According to r2SCAN meta-GGA, intermetallic Ni3Pt2Ga10 (space group I4/mmm) has a volume per atom of 15.9 Å³/atom. According to r2SCAN meta-GGA, magnesium zinc oxide (Mg2ZnO3) (space group Cmcm) has a net spin moment of 0.00 μ_B/atom. At the DD-RSH-CAM with spin-orbit coupling level, HgLi2SiO4 (space group Pmn2_1) shows a theoretical difference between the lowest direct and fundamental band gaps (E_dir − Eg) in DD-RSH-CAM of 0.59 eV. At the HSEsol level, magnesium beryllium zinc hydride (Mg4Be3ZnH16) (space group Pm) shows a theoretical Eg (direct) of 4.71 eV, a ρ of 1.57 g/cm^3 and a formation energy with respect to competing phases of 18 meV/atom. At the r2SCAN+U level, the (10-1) surface of Cu2Ta4O11 (space group C2/c) shows an IP of 5.85 eV. At the r2SCAN+rVV10 level, Rb4Gd2MgHfO8 (space group Cmcm) shows a largest local moment of 6.84 Bohr magnetons, a magnetization of 0.00 T and an energy of the lowest non-ferromagnetic order relative to the ferromagnetic state of -2 meV per magnetic atom. According to the study of a defect in HSE06 (with r2SCAN's lattice and size correction), a substitutional Ni impurity at the Ti site in TiAlInZnN4 (space group Pc) has a donor level below the CBM (HSE06) of 3.13 eV, a defect acceptor charge transition level (CTL) relative to EV from the HSE06 hybrid functional of 0.96 eV and a deepest defect level from the nearest band edge (HSE06) of 0.96 eV. At the r2SCAN meta-GGA level, a neutral Be vacancy defect in scandium beryllium aluminum carbide (ScBeAlC2) (space group P3m1) shows a vacancy-induced change in total magnetic moment of 0.00 Bohr magnetons. According to r2SCAN+rVV10, the (01-12) surface of Cs2Au (space group P-3m1) has a surface energy γ of 0.14 J m-2. According to RPBE, a La5Sb2Te2(001) slab (space group I4/mmm) (slab: large) has a H adsorption energy (RPBE) of 0.18 eV, an E_ads of CO (RPBE) of -0.45 eV and a RPBE ΔΔE_ads (H − CO) of 0.62 eV. At the r2SCAN meta-GGA level, ScHf5N3 (space group C2/m) shows a bulk modulus K of 190 GPa. According to optB86b-vdW, palladium oxide (PdO2) (space group P-3m1) has an E_form of -0.49 eV/atom. According to r2SCAN+rVV10, ScCuBaRaO3Te (space group P4/nmm) has a volume per atom of 19.5 Å³/atom. At the r2SCAN meta-GGA level, intermetallic NbW2Au (space group P4/nmm) shows an E_form of -0.02 eV/atom. According to r2SCAN meta-GGA, intermetallic NaLa2Zr3 (space group P-3m1) has an E_form of 0.16 eV/atom. According to HSE06 hybrid DFT, Pb3LiSiSe4Br3 (space group P6_3) has a theoretical electronic band gap of 3.18 eV. At the r2SCAN+rVV10 level, MoBi31As16SeS31 (space group Pm) (remark: the magnetic order is undecided) shows a net spin moment of 0.04 μ_B/atom. At the r2SCAN+rVV10 level, a (001) slab of indium gallium telluride (InGaTe3) (space group Cc) (remark: may be polar) shows a surface energy γ of 0.50 J m-2. According to r2SCAN meta-GGA, a neutral O vacancy in La2MgZrO6 (space group P21/c) (O-rich) has a ΔEf of 6.87 eV. According to r2SCAN+rVV10, an intermetallic CsLi2BaPt2(001) slab (space group P4/nmm) has a surface energy γ of 0.16 J m-2. At the r2SCAN meta-GGA level, copper selenide (Cu7Se4) (space group P-3m1) shows a volume per atom of 18.0 Å³/atom. According to r2SCAN meta-GGA, the (111) surface of Ir2ZrAl (space group P4/mmm) has a surface energy γ of 1.68 J m-2. According to the study of a defect (r2SCAN+rVV10, along one configuration coordinate), a substitutional Sb impurity at the Te site in ordered Cd0.5Zn0.5Te (space group P-4m2) has a defect electron-phonon coupling strength (Huang-Rhys S) of 12.4 and a RT width of the acceptor PL band of 0.25 eV. According to r2SCAN+U, a MnCaTeO6(0001) slab (space group P312) has a surface energy γ of 1.02 J m-2.